| formula | space group | functional | result |
|---|---|---|---|
| NbSiO4 | I41/amd | r2SCAN | electric field gradient Vzz at O -6.03 ×10²¹ V/m²; asymmetry parameter of the electric field gradient at O 0.41; magnitude of e²qQ/h at the O site 3.73 MHz; highest-frequency O NQR line 1.09 MHz |
| SrCa15 | P4/mmm | r2SCAN | electric field gradient Vzz at Sr 0.23 ×10²¹ V/m²; asymmetry parameter of the electric field gradient at Sr 0.00; magnitude of e²qQ/h at the Sr site 1.70 MHz; highest-frequency Sr NQR line 0.284 MHz |
| Pd3NiZr3As4 | Pm | r2SCAN | electric field gradient Vzz at Ni -1.01 ×10²¹ V/m²; asymmetry parameter of the electric field gradient at Ni 0.49; magnitude of e²qQ/h at the Ni site 3.94 MHz; highest-frequency Ni NQR line 2.05 MHz |
| ordered Cs0.8Rb0.2At | Immm | r2SCAN+rVV10 | electric field gradient Vzz at Rb -0.85 ×10²¹ V/m²; asymmetry parameter of the electric field gradient at Rb 0.92; magnitude of e²qQ/h at the Rb site 2.75 MHz; highest-frequency Rb NQR line 1.56 MHz |
| GaZn5Sr6 | Cmmm | r2SCAN | electric field gradient Vzz at Ga -0.84 ×10²¹ V/m²; asymmetry parameter of the electric field gradient at Ga 0.22; magnitude of e²qQ/h at the Ga site 3.47 MHz; highest-frequency Ga NQR line 1.75 MHz |
| RhNb3N | Cmcm | r2SCAN | electric field gradient Vzz at Rh 10.1 ×10²¹ V/m²; asymmetry parameter of the electric field gradient at Rh 0.77; electric field gradient Vzz at N 0.55 ×10²¹ V/m²; asymmetry parameter of the electric field gradient at N 0.81; magnitude of e²qQ/h at the N site 0.273 MHz; highest-frequency N NQR line 0.260 MHz |
| InY3Tl4S8 | R-3m | r2SCAN+rVV10 | electric field gradient Vzz at Y 2.10 ×10²¹ V/m²; asymmetry parameter of the electric field gradient at Y 0.13; electric field gradient Vzz at In 0.32 ×10²¹ V/m²; asymmetry parameter of the electric field gradient at In 0.00; magnitude of e²qQ/h at the In site 5.95 MHz; highest-frequency In NQR line 0.991 MHz |
| Ba2SbAs2 | P4/mbm | r2SCAN+rVV10 | electric field gradient Vzz at Ba 5.34 ×10²¹ V/m²; asymmetry parameter of the electric field gradient at Ba 0.58; magnitude of e²qQ/h at the Ba site 30.5 MHz; highest-frequency Ba NQR line 16.1 MHz; electric field gradient Vzz at Sb -47.4 ×10²¹ V/m²; asymmetry parameter of the electric field gradient at Sb 0.00 |
| CsZnCl3 | C2/m | r2SCAN+rVV10 | electric field gradient Vzz at Cs 4.49 ×10²¹ V/m²; asymmetry parameter of the electric field gradient at Cs 0.72; magnitude of e²qQ/h at the Cs site 0.373 MHz; highest-frequency Cs NQR line 0.075 MHz; electric field gradient Vzz at Zn 4.52 ×10²¹ V/m²; asymmetry parameter of the electric field gradient at Zn 0.70 |
| Ba5Ge2 | C2/c | r2SCAN | electric field gradient Vzz at Ge 3.48 ×10²¹ V/m²; asymmetry parameter of the electric field gradient at Ge 0.20; magnitude of e²qQ/h at the Ge site 16.5 MHz; highest-frequency Ge NQR line 2.74 MHz |
| cadmium(II) oxalate | P2_1/c | r2SCAN | electric field gradient Vzz at Cd -10.4 ×10²¹ V/m²; asymmetry parameter of the electric field gradient at Cd 0.63; electric field gradient Vzz at C 3.92 ×10²¹ V/m²; asymmetry parameter of the electric field gradient at C 0.33 |
| AgCe2CsSe4 | Cmcm | r2SCAN+rVV10 | electric field gradient Vzz at Cs -2.10 ×10²¹ V/m²; asymmetry parameter of the electric field gradient at Cs 0.13; magnitude of e²qQ/h at the Cs site 0.174 MHz; highest-frequency Cs NQR line 0.037 MHz; electric field gradient Vzz at Ag -4.02 ×10²¹ V/m²; asymmetry parameter of the electric field gradient at Ag 0.28 |
| Y8As3PS3 | R-3m | r2SCAN | electric field gradient Vzz at As -2.39 ×10²¹ V/m²; asymmetry parameter of the electric field gradient at As 0.63; magnitude of e²qQ/h at the As site 18.0 MHz; highest-frequency As NQR line 9.57 MHz; electric field gradient Vzz at P -0.62 ×10²¹ V/m²; asymmetry parameter of the electric field gradient at P 0.00 |
| HfSm2S5 | Pnma | r2SCAN | electric field gradient Vzz at Hf -12.0 ×10²¹ V/m²; asymmetry parameter of the electric field gradient at Hf 0.67; magnitude of e²qQ/h at the Hf site 978 MHz; highest-frequency Hf NQR line 200 MHz |
| ordered Sr0.5Ca0.5MnO3 | I-42m | r2SCAN+U | electric field gradient Vzz at Sr -3.51 ×10²¹ V/m²; asymmetry parameter of the electric field gradient at Sr 0.00; magnitude of e²qQ/h at the Sr site 25.9 MHz; highest-frequency Sr NQR line 4.32 MHz; electric field gradient Vzz at Ca -2.09 ×10²¹ V/m²; asymmetry parameter of the electric field gradient at Ca 0.00 |
| RuRhBa2O6 | C2/m | r2SCAN | electric field gradient Vzz at Ru 0.40 ×10²¹ V/m²; asymmetry parameter of the electric field gradient at Ru 0.76; magnitude of e²qQ/h at the Ru site 4.46 MHz; highest-frequency Ru NQR line 1.23 MHz |